Task: estimate the mBEEF result for the (11-20) facet of ordered Sc0.5Al0.5N (P3m1) (8.3 Å thin film).
Answer: ionization energy 4.73 eV